According to r2SCAN, Ti3RuSe6 (No. 148) has a mean Bader charge (Ti) of 1.62 e, a mean Bader charge (Ru) of 0.40 e and a mean Bader charge (Se) of -0.88 e.
At the r2SCAN+U level, TlSrPuBr6 (No. 163) shows an energy of formation of -1.90 eV per atom.